Calculated properties

formula	symmetry	case	method	remark	log10 of the chlorine solubility (atoms per host atom) at 100 °C	log10 of the chlorine solubility (atoms per host atom) at 400 °C	log10 of the chlorine solubility (atoms per host atom) at 800 °C
cubic AuAl$_{2}$ (purple plague)	Fm$\bar{3}$m	interstitial Cl atom (Cl$_\text{i}$), HCl and H$_{2}$ partial pressures of 1 bar each, compound formation neglected	r²SCAN	not checked against measurements	-47.2	-27.8	-18.7